ScNi<sub>2</sub>P<sub>2</sub> in #164 / DFT-PBEsol / electronic density of states near the Fermi level (within about 0.4 eV): 0.697 states/eV per atom
W<sub>3</sub>Ag<sub>2</sub> in #12 / DFT-r2SCAN (remark: doubtful: it includes the strain energy of another functional's geometry) / heat of formation: 0.69 eV/atom
W<sub>3</sub>Ni<sub>2</sub>N in #213, O<sub>N</sub> defect, 1 in every 4 substituted / DFT-r2SCAN / unit cell dimension a: 6.628 Å / average distance from the dopant site to its 6 nearest neighbors: 2.108 Å / volume change per atom: 0.148 %
Mg<sub>5</sub>In in #65 / DFT (LDA) / electronic density of states near the Fermi level (within about 0.4 eV): 0.413 states/eV per atom
MgCd<sub>5</sub>HgTe<sub>7</sub> in #1, As<sub>Te</sub> defect (site 5 of 7), 1 in every 14 substituted / DFT-r2SCAN / substitution energy: 1.63 eV
Zn3SiGe2C3S3 in P31m / DFT-PBEsol / longitudinal sound velocity v<sub>l</sub> (polycrystalline): 6.914 km s⁻¹ / shear sound speed (polycrystalline): 4.041 km s⁻¹ / elastic Debye temperature θ<sub>D</sub>: 546.3 K
CaZnTeO5 in C2/c / DD-r²SCANH / calculated largest gap near E<sub>F</sub>: 5.219 eV / calculated energy gap between occupied and unoccupied states: 5.219 eV
ordered Ge<sub>0.4</sub>Si<sub>0.6</sub>(100) in #15, H-capped slab of thickness 8.7 Å / DFT-r2SCAN / γ (relative to bulk and molecular H<sub>2</sub>): 0.368 J/m^2
RbBrF<sub>2</sub> in #166 / N12 / calculated smallest valence-to-conduction band gap at the same k-point: 3.130 eV
double perovskite La<sub>2</sub>NiPtO<sub>6</sub>, neutral V<sub>O</sub> defect (site 3 of 3), 40-atom simulation cell / HISS / calculated largest gap near E<sub>F</sub>: 3.220 eV / calculated energy gap between occupied and unoccupied states: 3.220 eV / M<sub>tot</sub> per cell: 8 Bohr magnetons / highest spin moment of any atom: 1.752 Bohr magnetons
InGa<sub>2</sub>Sb<sub>3</sub>(010) in #36, 11.4 Å thick film / r²SCAN+D4+SOC / calculated bandgap energy: 0.45 eV
Ga7P3Sb4 in Cm / DFT-r2SCAN / unit cell dimension a: 7.165 Å / lattice parameter b: 4.137 Å / c-axis lattice parameter: 23.78 Å
Ti<sub>3</sub>Cu(110) in #123, 6.1 Å thick film / DFT (LDA) / electronic density of states near the Fermi level (within about 0.2 eV): 1.793 states/eV per atom
TiNb2V in F-43m / DFT-PBEsol / K<sub>0</sub>: 164 GPa
In<sub>6</sub>AlAs<sub>2</sub>Sb<sub>5</sub> in #8, neutral V<sub>In</sub> defect (site 3 of 6), 42-atom simulation cell / DFT-PBEsol (remark: doubtful) / M<sub>tot</sub> per cell: 0.463 Bohr magnetons / highest spin moment of any atom: 0.041 Bohr magnetons
PdPt<sub>2</sub>NiGe<sub>2</sub> in #156, Au<sub>Pt</sub> defect (next to 4 Ge, 3 Pd and 3 Pt), 1 in every 12 substituted / r²SCAN+SOC / electronic density of states near the Fermi level (within about 0.4 eV): 0.334 states/eV per atom
Fe5Si in P4/mmm, (110) surface, 7.9 Å film / DFT-r2SCAN / work function φ: 4.75 eV
InGa<sub>4</sub>P<sub>2</sub>Sb<sub>3</sub> in #8, Sn<sub>Sb</sub> defect (next to 2 Ga and 2 In), 1 in every 9 substituted / SevenNet-l3i5 (machine-learned potential) / substitution energy: 0.21 eV
V<sub>11</sub>Pt in #71 / HSEsol / calculated bandgap energy: 0.00 eV
Nb4GaTe6Se2 in Imm2, neutral Se vacancy, 26-atom cell, from the pure elements / PET-OMat-S (machine-learned potential) / ΔE<sub>f</sub>: 3.57 eV
CrVO4-type InPO4 in Cmcm, Pb substituting for In, 1 in 8 / DFT-r2SCAN / M<sub>tot</sub> per cell: 1 Bohr magnetons / highest spin moment of any atom: 0.216 Bohr magnetons
TaNbFe<sub>2</sub>B<sub>2</sub> in #38, neutral V<sub>B</sub> defect (site 1 of 2), 30-site supercell, all Δμ = 0 relative to the elemental phases / MACE-MPA-0 (machine-learned potential) / ΔE<sub>f</sub>: 2.12 eV
CaMg<sub>14</sub>Hf in #123 / HISS / electronic density of states near the Fermi level (within about 0.4 eV): 0.449 states/eV per atom
La<sub>2</sub>VPt<sub>3</sub>Si<sub>4</sub> in #115, neutral Pt<sub>i</sub> defect, 30-atom simulation cell / r²SCAN+rVV10 (remark: doubtful) / electronic density of states near the Fermi level (within about 0.4 eV): 0.439 states/eV per atom / spin polarisation in the vicinity of the Fermi level: 3.27 % / M<sub>tot</sub> per cell: 2.267 Bohr magnetons / highest spin moment of any atom: 1.922 Bohr magnetons
YPdNiIn(110) in #216, 4.6 Å thick film / HSEsol+SOC / electronic density of states near the Fermi level (within about 0.2 eV): 0.350 states/eV per atom
TiTaW2 in Imm2, (010) surface, 6.8 Å film / vdW-DF2 / work function φ: 4.90 eV
Mg<sub>2</sub>Cd<sub>4</sub>S<sub>2</sub>Te<sub>3</sub>Se in #5 / PET-OMat-S (machine-learned potential) / frequency of the highest optical mode at Γ in the computed cell: 271.7 1/cm
ZrHgS<sub>2</sub>(11-20) in #166, 7.2 Å thick film / DFT-PBEsol / surface energy γ: 0.64 J/m^2
YRuZn<sub>2</sub>(100) in #139, 4.0 Å thick film / DFT-PBEsol / work function φ: 2.79 eV
MoRu3Si2 in P4/mmm, (110) surface, 8.1 Å film / DFT-PBEsol / electronic density of states near the Fermi level (within about 0.2 eV): 0.557 states/eV per atom
Ni<sub>2</sub>B in #140, Ta<sub>Ni</sub> defect, 1 in every 16 substituted / DFT-r2SCAN / unit cell dimension a: 5.005 Å / c-axis lattice parameter: 4.258 Å / average distance from the dopant site to its 15 nearest neighbors: 2.529 Å / volume change per atom: 4.207 %
Fe<sub>4</sub>Ni<sub>5</sub> in #71 / DFT-PBEsol / heat of formation: 0.03 eV/atom